First-principles data

Mo(C₆H₆)₂* → Mo(C₆H₆)* + C₆H₆* step on Si-terminated tetragonal-phase MoSi₂(112) at an Cl pre-coverage of 6.1 nm⁻², supercell area of 1.65 nm²
functional: harmonic transition-state theory on r2SCAN+rVV10//rev-vdW-DF2
remark: the same calculation in rev-vdW-DF2 missed its lab check on clean surfaces' barriers; the barrier may be too high, as the path starts above the reactants' lowest state; the surface itself rearranges; the layer rearranges into a higher form than its reference, and a lower one may exist; the search may have missed a lower arrangement of the layer; may include a further rebuilding of the surface; only an estimate, as no saddle converged; may be too fast, as any rise to the separated fragments isn't counted
common logarithm of the reaction probability per surface collision from the gas phase at 300 °C, layer blocking not included: -12.6